First-principles data

RuCoAl2 in P4/mmm | DFT-LDA | density of states within about 0.2 eV of the Fermi energy: 0.580 states/eV per atom | mean magnitude of the group velocity on the Fermi surface: 4.140 10⁵ m/s
ordered Si0.5Sn0.5 in P3m1 | r²SCAN | density of states within about 0.2 eV of the Fermi energy: 0.122 states/eV per atom
Nb3Mo3AgAl in Pmm2, +1.2% uniaxial strain along [010] | r²SCAN | density of states within about 0.2 eV of the Fermi energy: 1.013 states/eV per atom | strain energy: 1.890 meV/atom | longitudinal stress in uniaxial tension (+) or compression (−): 3.288 GPa
B2 CuZr, +1% [110] uniaxial strain | r²SCAN | density of states within about 0.2 eV of the Fermi energy: 1.387 states/eV per atom | mean magnitude of the group velocity on the Fermi surface: 2.910 10⁵ m/s | strain energy: 0.292 meV/atom | longitudinal stress in uniaxial tension (+) or compression (−): 0.544 GPa
Ni (nickel) in Fm-3m | GGA-PBEsol | density of states within about 0.2 eV of the Fermi energy: 1.634 states/eV per atom | mean magnitude of the group velocity on the Fermi surface: 2.912 10⁵ m/s | spin polarisation of the electronic states near the Fermi level: -79.17 % | Voigt–Reuss–Hill shear modulus: 110.5 GPa | Hill-averaged Young's modulus: 285.8 GPa | C11: 322.6 GPa [experimental value: shear modulus 76 GPa (electroformed), Young's modulus 210 GPa (fcc), C11 246.5 GPa (single crystal, 293 K, adiabatic)]
Ta2CoCuSn2 in P3m1 | WC | density of states within about 0.2 eV of the Fermi energy: 0.732 states/eV per atom
BaTaO3 in Pm-3m | GGA-PBE | density of states within about 0.2 eV of the Fermi energy: 0.232 states/eV per atom
SnWS2Se2 in P2/m | rev-vdW-DF2 | density of states within about 0.2 eV of the Fermi energy: 0.398 states/eV per atom
RhIrO4 in Cmmm | PW91 | density of states within about 0.2 eV of the Fermi energy: 0.540 states/eV per atom
Pb2CGe in P6_3mc, +3.6% [1-100] uniaxial strain | GGA-PBE | density of states within about 0.2 eV of the Fermi energy: 0.397 states/eV per atom | strain energy: 4.223 meV/atom | longitudinal stress in uniaxial tension (+) or compression (−): 1.554 GPa
Mo3NbC3Si in Immm, lattice parameters set to Ta3NbC3Si values | GGA-PBEsol | density of states within about 0.2 eV of the Fermi energy: 0.783 states/eV per atom
ScTaNb2Mn2 in Imm2 | revPBE | density of states within about 0.2 eV of the Fermi energy: 0.738 states/eV per atom
HfReS2Se2 in P-6m2, +1.2% (0001) biaxial strain | DFT-LDA | density of states within about 0.2 eV of the Fermi energy: 0.400 states/eV per atom
TaVSe5 in I4mm, P = 4.5 GPa | GGA-PBEsol | density of states within about 0.2 eV of the Fermi energy: 0.610 states/eV per atom
KLaBi in I4/mmm | GGA-PBE | density of states within about 0.2 eV of the Fermi energy: 0.632 states/eV per atom
ordered W0.5Mo0.5 in Cmmm | GGA-PBE | density of states within about 0.2 eV of the Fermi energy: 0.539 states/eV per atom | mean magnitude of the group velocity on the Fermi surface: 7.542 10⁵ m/s
ordered W0.5Mo0.5N in P3m1 | r²SCAN | density of states within about 0.2 eV of the Fermi energy: 0.321 states/eV per atom
ordered Sn0.125Ge0.75Si0.125 in Cm | GFN1-xTB (tight binding) | density of states within about 0.2 eV of the Fermi energy: 0.060 states/eV per atom
WTi3Si4 in Pmm2, -4.5% [001] uniaxial strain | BLYP | density of states within about 0.2 eV of the Fermi energy: 0.583 states/eV per atom
Zr2HfSe6 in I4/mmm, P = 6 GPa | revTPSS | density of states within about 0.2 eV of the Fermi energy: 0.452 states/eV per atom
ordered Nb0.5Ta0.5Te2 in R3m, P = 1.5 GPa | PBE+D3(BJ) | density of states within about 0.2 eV of the Fermi energy: 0.849 states/eV per atom
Mg2Cd in Fm-3m, on the lattice of Mg2Sn | GGA-PBEsol | density of states within about 0.2 eV of the Fermi energy: 0.499 states/eV per atom | mean magnitude of the group velocity on the Fermi surface: 9.323 10⁵ m/s | polarization-averaged intraband plasma energy: 7.050 eV | direction-averaged ρλ: 10.24 10⁻¹⁶ Ω m²
NaCl-type lutetium monosulfide | r²SCAN+rVV10 | density of states within about 0.2 eV of the Fermi energy: 0.390 states/eV per atom | mean magnitude of the group velocity on the Fermi surface: 9.969 10⁵ m/s
MnWPAs in P3m1 | GGA-PBE (remark: not the ground state) | density of states within about 0.2 eV of the Fermi energy: 0.563 states/eV per atom | mean magnitude of the group velocity on the Fermi surface: 3.475 10⁵ m/s | spin polarisation of the electronic states near the Fermi level: 1.56 % | largest local magnetic moment (spin contribution): 1.882 μ_B
EuCo2Si2 in I4/mmm | LDA (VWN) (remark: doubtful) | density of states within about 0.2 eV of the Fermi energy: 0.920 states/eV per atom | spin polarisation of the electronic states near the Fermi level: 43.63 %
PbSi3 in P-4m2 | GGA-PBEsol | density of states within about 0.2 eV of the Fermi energy: 0.067 states/eV per atom
ordered Ta0.5Nb0.5NiSi2 in Pmmm, P = 2.5 GPa | GGA-PBE | density of states within about 0.2 eV of the Fermi energy: 0.298 states/eV per atom
TiW in Pm-3m, +1% (001) biaxial strain, out-of-plane dimension fixed | PW91 | density of states within about 0.2 eV of the Fermi energy: 1.738 states/eV per atom | mean magnitude of the group velocity on the Fermi surface: 4.310 10⁵ m/s | strain energy: 4.219 meV/atom | mean in-plane stress (negative in compression): 3.851 GPa
FeVSe2Te2, sheet | GGA-PBEsol (remark: doubtful) | density of states within about 0.2 eV of the Fermi energy: 0.349 states/eV per atom
MoW2N3 in I4/mmm | r²SCAN | density of states within about 0.2 eV of the Fermi energy: 0.286 states/eV per atom
MnRu2Si in Fm-3m, lattice parameters set to MnFe2Si values | GGA-PBEsol | density of states within about 0.2 eV of the Fermi energy: 0.527 states/eV per atom | mean magnitude of the group velocity on the Fermi surface: 3.587 10⁵ m/s | spin polarisation of the electronic states near the Fermi level: 75.99 % | largest local magnetic moment (spin contribution): 2.487 μ_B
ordered IrPtGe0.5Si1.5 in Pm | vdW-DF | density of states within about 0.2 eV of the Fermi energy: 0.144 states/eV per atom